{"formula": "layered lithium nickel oxide", "sg": "No. 166", "case": "-1.5% biaxial strain in the (0001) plane", "xc": "PET-OMat-S (machine-learned potential)", "strain energy per atom [meV/atom]": 3.645, "avg. in-plane stress (+ = tension) [GPa]": -4.567}
{"formula": "MnFePt6", "sg": "P4/mmm", "xc": "DFT-PBEsol", "formation energy [eV per atom]": -0.26}
{"formula": "La₂CrAlO₆", "sg": "No. 148", "xc": "DFT-PBEsol", "remark": "doubtful: it includes the strain energy of another functional's geometry", "formation energy [eV per atom]": -3.09}
{"formula": "LuAlN₂", "sg": "No. 123", "case": "on the lattice of ScAlN2", "xc": "DFT-PBEsol", "incompressibility [GPa]": 328}
{"formula": "LiBS2", "sg": "R3m", "case": "at 6 GPa", "xc": "DFT-PBE", "direction-averaged hole mass mh (harmonic mean) [mₑ]": 0.796}
{"formula": "anatase-type tin dioxide", "sg": "No. 141", "case": "on the lattice of ZrO2", "xc": "DFT-PBEsol", "computed bandgap [eV]": 1.17, "observed": "unstrained SnO2 (phase not stated): band gap 3.6 eV (bulk, approximate)"}
{"formula": "AlBN₂", "sg": "No. 38", "case": "at 4 GPa", "xc": "rev-vdW-DF2", "longest center-to-vertex distance in the N coordination polyhedron [Å]": 1.557, "relative change in volume ΔV/V0 [%]": -8.374}
{"formula": "ZrSnS₂Se₂", "sg": "No. 10", "xc": "PBE+D3(BJ)", "lattice parameter along the a axis [Å]": 5.895, "lattice constant b [Å]": 3.697, "c-axis length [Å]": 6.483, "crystal density [g/cm^3]": 5.080, "average distance from each atom to its closest neighbor [Å]": 2.619, "lattice angle β of the conventional cell [degrees]": 91.85}
{"formula": "FeLa₂BiO₆", "sg": "No. 148", "case": "+1.6% uniaxial strain along [1-100], other dimensions held", "xc": "MACE-MPA-0 (machine-learned potential)", "strain energy per atom [meV/atom]": 2.250, "uniaxial tensile stress (negative in compression) [GPa]": 3.021}
{"formula": "HfPbSi₄N₈", "sg": "No. 6", "xc": "r²SCAN+rVV10", "remark": "doubtful", "direction-averaged hole mass mh (harmonic mean) [mₑ]": 1.461}
{"formula": "Fe₂PtCo", "sg": "No. 47", "xc": "DFT-PBEsol", "mean density of states in a window of roughly ±0.2 eV centred on EF [states/eV per atom]": 1.067, "⟨vF⟩ [10⁵ m/s]": 2.990, "spin polarization near the Fermi level [%]": -51.17, "maximum atom-resolved spin moment [μB]": 2.641}
{"formula": "SbGaN₂", "sg": "No. 156", "xc": "GW (G₀W₀@PBE)", "computed bandgap [eV]": 0.52}
{"formula": "SnSiO₄", "sg": "No. 65", "case": "+2% biaxial strain in the (001) plane", "xc": "GW (G₀W₀@PBEsol)", "computed bandgap [eV]": 3.79}
{"formula": "Ga₂AlAs₃", "sg": "No. 156", "case": "+1.5% biaxial strain in the (0001) plane", "xc": "PET-OMAD-S+D3(BJ) (machine-learned potential)", "lowest q = 0 optical phonon frequency ν_opt (minus sign if imaginary) [1/cm]": 51.77}
{"formula": "TiTaN2", "sg": "P3m1", "xc": "DFT-PBE", "mean density of states in a window of roughly ±0.2 eV centred on EF [states/eV per atom]": 0.710, "⟨vF⟩ [10⁵ m/s]": 2.767}
{"formula": "ScAgBr₄", "sg": "No. 10", "case": "-1.6% uniaxial strain along [001]", "xc": "vdW-DF-C09", "direction-averaged hole mass mh (harmonic mean) [mₑ]": 0.957, "strain energy per atom [meV/atom]": 0.716, "uniaxial tensile stress (negative in compression) [GPa]": -0.514}